[r²SCAN] Sc-Mg-Bi compound Sc6Mg5Bi (space group Cmmm): states at Fermi level with spin-orbit coupling = 0.75 per eV per atom
[r²SCAN] Hf-Zn-Ga compound Hf6ZnGa2 (space group P-62m): states at the Fermi level per eV per atom of its element (Hf 5d) = 0.94, states at the Fermi level per eV per atom of its element (Zn 3d) = 0.031, states at the Fermi level per eV per atom of its element (Ga 4s) = 0.017, states at the Fermi level per eV per atom of its element (Ga 4p) = 0.23
[r²SCAN] Cs2C2 (space group P-62m): distance to the next valence band = 0.11 eV
[r²SCAN] Y5Mg4Ru (space group P4/mmm): mean Bader charge (Y) = 1.11 e, mean Bader charge (Mg) = -0.78 e, mean Bader charge (Ru) = -2.41 e